Calculated properties

Task: estimate the r²SCAN+SOC result for a (11-20) slab of Ba-Cu-In compound BaCu2In (R-3m) (6.7 Å slab).
Answer: specific surface energy 0.82 J/m^2

Q: What does HSE06 hybrid DFT give for the (100) surface of B19 TiPd (Pmma) (11.3 Å film) (remark: doubtful: it includes the strain energy of another functional's geometry)?
A: The specific surface energy is 1.86 J/m^2.

Q: What does DFT-LDA give for the (10-10) surface of CaSb (P63/mmc) (12.3 Å film) (remark: doubtful: the cells may differ in a second way, such as a distortion that only some of them made, so their differences needn't come from the stated change)?
A: The specific surface energy is 0.58 J/m^2.

Task: estimate the optB86b-vdW result for the (001) surface of MgB4 (Pnma) (3.7 Å film) (remark: doubtful: it includes the strain energy of another functional's geometry).
Answer: specific surface energy 2.40 J/m^2